First-principles data

r2SCAN gives an O atom (bonded to 1 In and 2 Zn; 2.72 Å from the defect) at an O vacancy holding one H (charge +1; as H on metal; the missing O was bonded to 3 In; nearest metals In at 2.2 Å, In at 2.2 Å, In at 3.0 Å, Zn at 3.2 Å and In at 3.7 Å) in underdense amorphous InGaZnO$_4$ of density 4.75 g/cm³ (remark: not checked against measurements; a learned potential made the glass; without the cell's charged background, about 0.2 eV higher per unit of positive charge; with the core hole its sign may differ) an initial-state ΔBE(O 1s) vs. the O mean in the defect-free film of -0.07 eV and an initial-state O 1s core-level binding energy shift relative to the same atom in the defect-free structure of 0.17 eV.